DFT results

According to PBEsol, trigonal Sn3SeTe2 [#164] (under uniaxial strain of -1% in the [0001] direction) has an E_strain of 0.434 meV per atom and a uniaxial stress (tension positive) of -0.459 GPa. According to rigid-ion Morse (force field), monoclinic ordered Ba0.25Ca0.75GeO3 [#6] ((100) plane strained biaxially by -2.4%) (remark: doubtful) has an E_strain of 17.98 meV per atom and an average in-plane stress (tensile positive) of -11.41 GPa. According to HSE06, tetragonal Al3Pd4La2Si [#115] ((100) plane strained biaxially by +1.6%) has an E_strain of 3.893 meV per atom and an average in-plane stress (tensile positive) of 2.433 GPa. At the MACE-MPA-0+D3(BJ) (machine-learned potential) level, monoclinic ordered W0.5Mo0.5S0.5Se1.5 [#6] (under uniaxial strain of -1.6% in the [010] direction) shows an E_strain of 3.247 meV per atom and a uniaxial stress (tension positive) of -3.281 GPa. At the PET-OMat-S (machine-learned potential) level, orthorhombic PtZrGe [#62] ((001) plane strained biaxially by +1%) shows an E_strain of 2.984 meV per atom and an average in-plane stress (tensile positive) of 2.680 GPa. At the PET-OMAD-S (machine-learned potential) level, tetragonal AlAgMg2Te4 [#121] ((100) plane strained biaxially by -1.5%) shows an E_strain of 1.849 meV per atom and an average in-plane stress (tensile positive) of -0.637 GPa. According to PET-OMat-S (machine-learned potential), monoclinic B6As5Sb [#6] (-3% (100) biaxial strain, out-of-plane dimension fixed) has an E_strain of 27.97 meV per atom and an average in-plane stress (tensile positive) of -10.85 GPa. At the r2SCAN+SOC level, In3Ag2Co2Sb3 [P3m1] (-3.6% uniaxial strain along [1-100]) (remark: doubtful) shows an E_strain of 5.088 meV per atom. At the r2SCAN+D3(BJ) level, monoclinic TiW2S5Te [#8] ((001) plane strained biaxially by -1%) shows an E_strain of 1.640 meV per atom and an average in-plane stress (tensile positive) of -1.234 GPa. According to PBEsol, hexagonal Sn2InAu9 [#187] ((0001) plane strained biaxially by +3%) (remark: doubtful) has an E_strain of 2.824 meV per atom. According to PBEsol, rhombohedral HfPbS3 [#148] ([11-20]–[0001] shear strain: +1.5%) has an E_strain of 0.336 meV per atom and a stress in shear of 0.294 GPa. At the r2SCAN-L level, L10 RhTi ((001) plane strained biaxially by +2%) (remark: doubtful) shows an E_strain of 5.538 meV per atom. At the r²SCAN level, rhombohedral GaBPAs [#160] ((0001) plane strained biaxially by -1.2%) shows an E_strain of 3.866 meV per atom and an average in-plane stress (tensile positive) of -3.077 GPa. At the PBEsol level, Pt5Cu2Al7 [Cmmm] (-0.8% biaxial strain in the (001) plane) (remark: doubtful) shows an E_strain of 1.088 meV per atom. According to r²SCAN, monoclinic TiSi3O8 [#10] ((001) plane strained biaxially by +1.5%) (remark: doubtful) has an E_strain of 5.805 meV per atom. According to PET-MAD-S 1.6 (machine-learned potential), orthorhombic Co4Zr3Si4 [#71] ((001) plane strained biaxially by -2.4%) has an E_strain of 19.38 meV per atom and an average in-plane stress (tensile positive) of -9.741 GPa. According to rev-vdW-DF2, h-BN (under uniaxial strain of -3.6% in the [1-100] direction) has an E_strain of 31.79 meV per atom and a uniaxial stress (tension positive) of -31.86 GPa. According to PET-MAD-S 1.6 (machine-learned potential), hexagonal Pb3Au2 [#194] (+1% (0001) biaxial strain, out-of-plane dimension fixed) has an E_strain of 1.967 meV per atom and an average in-plane stress (tensile positive) of 1.137 GPa. At the PET-OMat-S (machine-learned potential) level, Ba2LaNbO6 [C2/m] (+3% shear strain between [010] and [100]) shows an E_strain of 1.485 meV per atom and a stress in shear of 1.024 GPa. According to PBEsol, B2 CoSi ((001) plane strained biaxially by -3%) (remark: doubtful) has an E_strain of -4.644 meV per atom. According to SevenNet-l3i5 (machine-learned potential), Co2PtNi [Amm2] (-1.5% biaxial strain in the (100) plane) has an E_strain of 7.266 meV per atom and an average in-plane stress (tensile positive) of -6.649 GPa. According to PET-OMat-S (machine-learned potential), orthorhombic PbCaSr [#62] ([010]–[001] shear strain: +2.4%) has an E_strain of 1.348 meV per atom and a stress in shear of 0.493 GPa. According to PBEsol, tetragonal InRu4Zr5 [#123] (under uniaxial strain of +2.4% in the [100] direction) has an E_strain of 7.499 meV per atom and a uniaxial stress (tension positive) of 5.314 GPa. According to MACE-MPA-0 (machine-learned potential), tetragonal Hf2Ge [#140] (+3% [110] uniaxial strain, lateral dimensions fixed) has an E_strain of 12.95 meV per atom and a uniaxial stress (tension positive) of 6.914 GPa.